First-principles data

L12 PtNi₃, at the lattice parameters of MnNi₃
functional: rSCAN
density of states within about 0.2 eV of the Fermi energy: 1.203 states/eV per atom
spin polarisation near the Fermi level: -75.51 %
maximum local spin moment: 0.856 μ_B